First-principles data

According to GGA-PBEsol, Pb3S2Se (11-20) (P-3m1, #164) (8.4 Å thick layer) has a mean distance to the nearest neighbour of 2.742 Å, a distance between the film's outermost nuclei of 6.356 Å and a shortest distance between two atoms of 2.714 Å.